Simulation summary

α-cristobalite SiO2(101) with 4.9 single silanols per nm², reaction O-SiHCl2* + H2O2 → O-SiCl2(OH)* + H2O (oxidant's insertion; following O-H* + SiHCl3 → O-SiHCl2* + HCl; the grafted Si is bonded to one O of the surface), 1.63 nm² cell
functional: transition-state theory on r2SCAN+rVV10
remark: not checked against measurements; a lower path may exist
log10 of the rate constant of crossing the barrier in s⁻¹ (from the adsorbed state, 300 °C): 5.5
log10 of the rate constant of crossing the barrier in s⁻¹ (from the adsorbed state, 400 °C): 6.5

(0001) surface of β-Si₃N₄ covered with NH₂ (6.0 nm⁻²) and NH (6.0 nm⁻²), reaction N-H* + AlH3(NEtMe2) → N-AlH2(NEtMe2)* + H2 (first ligand exchange), 1.50 nm² cell
functional: transition-state theory on HSE06-D3(BJ)//r2SCAN+rVV10
remark: r2SCAN+rVV10 missed its lab check on barriers
log10 of the rate constant of crossing the barrier in s⁻¹ (from the adsorbed state, 100 °C): 0.0
log10 of the rate constant of crossing the barrier in s⁻¹ (from the adsorbed state, 200 °C): 2.8
log10 of the rate constant of crossing the barrier in s⁻¹ (from the adsorbed state, 300 °C): 4.6
log10 of the rate constant of crossing the barrier in s⁻¹ (from the adsorbed state, 400 °C): 5.8